Calculated properties

LC-ωPBE-D3(BJ)/SMD//B3LYP-D4 gives the aqueous reaction HF + H16GeO2Si9 (SMILES [OH][Ge]1([OH])[SiH]2[SiH2][SiH]3[SiH2][SiH]([SiH2]2)[SiH2][SiH]1[SiH2]3) → H17FGeO2Si9 (SMILES [OH][Ge]([OH])([F])[SiH]1[SiH2][SiH]2[SiH2][SiH2][SiH2][SiH]([SiH2]2)[SiH2]1) (undissociated molecules at 1 mol/L in pure water, no explicit solvent) (remark: checked against only a few measurements; the continuum hydrates HF too weakly) a Gibbs energy of reaction at 25 °C of -22.3 kJ/mol.
ωB97M-V/C-PCM//B3LYP-D4 predicts that the aqueous reaction SiF3(OSiF3) + H3PO4 → SiF3(OP(O)(OH)2) + SiF3(OH) (undissociated molecules at 1 mol/L in pure water, no explicit solvent) (remark: checked against only a few measurements) has a Gibbs energy of reaction at 25 °C of 10.7 kJ/mol.
LC-ωPBE-D3(BJ)/SMD//B3LYP-D4 predicts that the aqueous reaction HF + SiF2(OH)(GeH3) → SiF3(OH) + GeH4 (undissociated molecules at 1 mol/L in pure water, no explicit solvent) (remark: checked against only a few measurements; the continuum hydrates HF too weakly) has a Gibbs energy of reaction at 25 °C of -117.6 kJ/mol.
ωB97M-V/C-PCM//B3LYP-D4 predicts that the solution-phase reaction H2O + Si(OH)2(CF3)(OSiH3) → SiH3(OH) + Si(OH)3(CF3) (solvent: water) (undissociated molecules at 1 mol/L in pure water, no explicit solvent) (remark: checked against only a few measurements) has a Gibbs energy of reaction at 25 °C of 3.1 kJ/mol.
r2SCAN-D4/SMD//B3LYP-D4 gives the reaction in water with HF and Zr(OH)3(OZrF2(OH)) as reactants and ZrF3(OH) and Zr(OH)4 as products (undissociated molecules at 1 mol/L in pure water, no explicit solvent) (remark: checked against only a few measurements; the continuum hydrates HF too weakly) a Gibbs energy of reaction at 25 °C of -42.2 kJ/mol.
r2SCAN-D4/SMD//B3LYP-D4 gives the solution-phase reaction HF + Al(OH)2(NH2)(H2O) → NH3 + AlF(OH)2(H2O) (solvent: water) (undissociated molecules at 1 mol/L in pure water, no explicit solvent) (remark: checked against only a few measurements; the continuum hydrates HF too weakly) a Gibbs energy of reaction at 25 °C of -31.8 kJ/mol.
ωB97M-V/SMD//B3LYP-D4 predicts that the reaction of Sn(OH)(CH3)2(OSn(OH)2(CH3)) with H3PO4 in water to give Sn(OH)(CH3)2(OP(O)(OH)2) and Sn(OH)3(CH3) (undissociated molecules at 1 mol/L in pure water, no explicit solvent) (remark: checked against only a few measurements) has a Gibbs energy of reaction at 25 °C of -44.8 kJ/mol and an electronic energy of reaction of -35.9 kJ/mol.
DLPNO-CCSD(T)/CBS//B3LYP-D4 plus ωB97M-V/SMD solvation predicts that the solution-phase reaction HOCl + GeH2(OH)(SiH3) → HCl + GeH2(OH)(OSiH3) (solvent: water) (undissociated molecules at 1 mol/L in pure water, no explicit solvent) (remark: checked against only a few measurements) has a Gibbs energy of reaction at 25 °C of -368.5 kJ/mol.
LC-ωPBE-D3(BJ)/SMD//B3LYP-D4 gives the solution-phase reaction H2O + Cd(OH)(SeH)(H2O)2 → Cd(OH)2(H2O)2 + SeH2 (solvent: water) (undissociated molecules at 1 mol/L in pure water, no explicit solvent) (remark: checked against only a few measurements) a Gibbs energy of reaction at 25 °C of 86.3 kJ/mol.
r2SCAN-D4/SMD//B3LYP-D4 gives the solution-phase reaction H2O2 + SiH2(OH)(GeH3) → H2O + SiH(OH)2(GeH3) (solvent: water) (undissociated molecules at 1 mol/L in pure water, no explicit solvent) (remark: checked against only a few measurements) a Gibbs energy of reaction at 25 °C of -434.2 kJ/mol.
LC-ωPBE-D3(BJ)/SMD//B3LYP-D4 gives the aqueous reaction S(O)2(OH)(OOH) + Ge(OH)2(GeH3)2 → H2SO4 + Ge(OH)2(GeH3)(OGeH3) (undissociated molecules at 1 mol/L in pure water, no explicit solvent) (remark: checked against only a few measurements) a Gibbs energy of reaction at 25 °C of -402.7 kJ/mol.
ωB97M-V/SMD//B3LYP-D4 predicts that the solution-phase reaction HF + SiF3(AsH2) → SiF4 + AsH3 (solvent: water) (undissociated molecules at 1 mol/L in pure water, no explicit solvent) (remark: checked against only a few measurements; the continuum hydrates HF too weakly) has a Gibbs energy of reaction at 25 °C of -92.3 kJ/mol and an electronic energy of reaction of -86.4 kJ/mol.
ωB97M-V/SMD//B3LYP-D4 predicts that the solution-phase process SiF3(Ge(GeH3)3) + H2O → SiF3(OH) + GeH(GeH3)3 (solvent: water) (undissociated molecules at 1 mol/L in pure water, no explicit solvent) (remark: checked against only a few measurements) has a Gibbs energy of reaction at 25 °C of -87.8 kJ/mol and an electronic energy of reaction of -64.7 kJ/mol.
DLPNO-CCSD(T)/CBS//B3LYP-D4 plus ωB97M-V/SMD solvation gives the reaction in water with H2O and In(NH2)2(NH3)(NHIn(NH2)2(NH3)) as reactants and In(OH)(NH2)2(NH3) and In(NH2)3(NH3) as products (undissociated molecules at 1 mol/L in pure water, no explicit solvent) (remark: checked against only a few measurements) a Gibbs energy of reaction at 25 °C of -22.0 kJ/mol.
ωB97M-V/C-PCM//B3LYP-D4 gives the solution-phase reaction H3PO4 + Si(OH)3(OGeF3) → P(O)(OH)2(OGeF3) + Si(OH)4 (solvent: water) (undissociated molecules at 1 mol/L in pure water, no explicit solvent) (remark: checked against only a few measurements) a Gibbs energy of reaction at 25 °C of 21.7 kJ/mol.
ωB97M-V/C-PCM//B3LYP-D4 predicts that the reaction between H3PO4 and AlCl2(AsH2)(H2O) in aqueous solution giving P(O)(OH)2(OAlCl2(H2O)) and AsH3 (undissociated molecules at 1 mol/L in pure water, no explicit solvent) (remark: checked against only a few measurements) has a Gibbs energy of reaction at 25 °C of -118.4 kJ/mol.
ωB97M-V/C-PCM//B3LYP-D4 predicts that the solution-phase reaction S(O)2(OH)(OOH) + GeH2(OH)(SiH3) → H2SO4 + GeH2(OH)(OSiH3) (solvent: water) (undissociated molecules at 1 mol/L in pure water, no explicit solvent) (remark: checked against only a few measurements) has a Gibbs energy of reaction at 25 °C of -470.3 kJ/mol.
r2SCAN-D4/SMD//B3LYP-D4 gives the solution-phase reaction HBr + AlCl2(PH2)(H2O) → PH3 + AlBrCl2(H2O) (solvent: water) (undissociated molecules at 1 mol/L in pure water, no explicit solvent) (remark: checked against only a few measurements) a Gibbs energy of reaction at 25 °C of -112.8 kJ/mol.
ωB97M-V/SMD//B3LYP-D4 predicts that the solution-phase reaction CH3C(O)OOH + Si(OH)3(SiF3) → CH3COOH + Si(OH)3(OSiF3) (solvent: water) (undissociated molecules at 1 mol/L in pure water, no explicit solvent) (remark: checked against only a few measurements) has a Gibbs energy of reaction at 25 °C of -583.7 kJ/mol and an electronic energy of reaction of -592.0 kJ/mol.
r2SCAN-D4/SMD//B3LYP-D4 gives the aqueous reaction HOCl + GeH3(GeH3) → HCl + GeH3(OGeH3) (undissociated molecules at 1 mol/L in pure water, no explicit solvent) (remark: checked against only a few measurements) a Gibbs energy of reaction at 25 °C of -257.6 kJ/mol.
r2SCAN-D4/SMD//B3LYP-D4 predicts that the aqueous reaction Si(NH2)3(SiH3) + H2O → Si(OH)(NH2)3 + SiH4 (undissociated molecules at 1 mol/L in pure water, no explicit solvent) (remark: checked against only a few measurements) has a Gibbs energy of reaction at 25 °C of -121.4 kJ/mol.
r2SCAN-D4/SMD//B3LYP-D4 predicts that the formation of SiF2(OH)(OP(O)(OH)2) and CH4 from SiF2(OH)(CH3) and H3PO4 in water (undissociated molecules at 1 mol/L in pure water, no explicit solvent) (remark: checked against only a few measurements) has a Gibbs energy of reaction at 25 °C of -71.0 kJ/mol.
r2SCAN-D4/SMD//B3LYP-D4 gives the solution-phase reaction Br2 + Zn(OH)(TeH)(H2O)2 → TeHBr + ZnBr(OH)(H2O)2 (solvent: water) (undissociated molecules at 1 mol/L in pure water, no explicit solvent) (remark: checked against only a few measurements) a Gibbs energy of reaction at 25 °C of -167.7 kJ/mol.
ωB97M-V/C-PCM//B3LYP-D4 gives the aqueous reaction H3PO4 + Ga(OH)2(NHGaCl2(H2O))(H2O) → P(O)(OH)2(OGaCl2(H2O)) + Ga(OH)2(NH2)(H2O) (undissociated molecules at 1 mol/L in pure water, no explicit solvent) (remark: checked against only a few measurements) a Gibbs energy of reaction at 25 °C of -30.4 kJ/mol.